Q: What does r2SCAN+SOC give for CuHgSI [#33] (remark: doubtful: it includes the strain energy of another functional's geometry)?
A: The formation enthalpy is -0.36 eV per atom.

Q: What does r2SCAN+SOC give for vacancy-ordered double perovskite Rb2SnBr6 [#225] (remark: doubtful: it includes the strain energy of another functional's geometry)?
A: The formation enthalpy is -1.52 eV per atom.

Q: What does AM05 give for MoPd3Se8 [#148] (remark: doubtful: it includes the strain energy of another functional's geometry)?
A: The formation enthalpy is -0.29 eV per atom.

Task: estimate the rev-vdW-DF2 result for BaSrTe2 [#123] (remark: doubtful: it includes the strain energy of another functional's geometry).
Answer: formation enthalpy -1.79 eV per atom

Task: estimate the HSE06 result for W3Cr2 [P4/mmm] (remark: doubtful: it includes the strain energy of another functional's geometry).
Answer: formation enthalpy 0.41 eV per atom

Q: What does PBEsol give for Ru2Co2CuAl5 [#123]?
A: The formation enthalpy is -0.56 eV per atom.

Q: What does PBEsol give for Sc2ZrN3 [#164]?
A: The formation enthalpy is -2.07 eV per atom.

Q: What does PET-OMat-S (machine-learned potential) give for Rh2Au3Zn4 [P-3m1]?
A: The formation enthalpy is -0.27 eV per atom.

Q: What does LDA give for In2Al2SSe3 [Pm] (remark: doubtful: it includes the strain energy of another functional's geometry)?
A: The formation enthalpy is -0.65 eV per atom.

Q: What does PET-OMat-S (machine-learned potential) give for Co6AgIrAl8 [#221]?
A: The formation enthalpy is -0.51 eV per atom.

Task: estimate the HSE06 result for CuRhF6 [#163].
Answer: formation enthalpy -1.64 eV per atom

Task: estimate the r2SCAN result for LaBi3In4O12 [#6].
Answer: formation enthalpy -1.88 eV per atom

Q: What does HSE06 give for Cu2SnSSe2 [#36] (remark: doubtful: it includes the strain energy of another functional's geometry)?
A: The formation enthalpy is -0.39 eV per atom.

Task: estimate the optB86b-vdW result for Sr2CaAu [#62] (remark: doubtful: it includes the strain energy of another functional's geometry).
Answer: formation enthalpy -0.45 eV per atom

Q: What does PET-MAD-S 1.6+D3(BJ) (machine-learned potential) give for MgAgGaSe3 [#8]?
A: The formation enthalpy is -0.81 eV per atom.

Q: What does r2SCAN+rVV10 give for Al3AsSb2 [#119]?
A: The formation enthalpy is -0.33 eV per atom.

Q: What does r2SCAN give for LuCuIn [#189]?
A: The formation enthalpy is -0.47 eV per atom.

Task: estimate the r2SCAN+rVV10 result for PbTe2 [#205].
Answer: formation enthalpy -0.26 eV per atom

Task: estimate the MACE-MPA-0 (machine-learned potential) result for Zr3Co2PdAl3 [#189].
Answer: formation enthalpy -0.62 eV per atom

Task: estimate the r2SCAN result for Ru6Co6CuNi3 [#42] (remark: doubtful).
Answer: formation enthalpy 0.14 eV per atom

Q: What does BEEF-vdW give for Mg2Cd2PdPtCu6 [#160] (remark: doubtful: it includes the strain energy of another functional's geometry)?
A: The formation enthalpy is -0.21 eV per atom.

Task: estimate the PET-OMat-S (machine-learned potential) result for Ca2Zn3Ge [#26].
Answer: formation enthalpy -0.41 eV per atom

Task: estimate the r2SCAN result for IrPtNi3Al5 [#99].
Answer: formation enthalpy -0.81 eV per atom

Task: estimate the PBEsol result for Ti2SiGe3 [#5].
Answer: formation enthalpy -0.55 eV per atom